First-principles data

## NaInAs (sodium indium arsenide) in C2/m, (001) in-plane biaxial strain of +1%
TM results
average DOS within approximately ±0.2 eV of the Fermi level: 0.082 states/eV per atom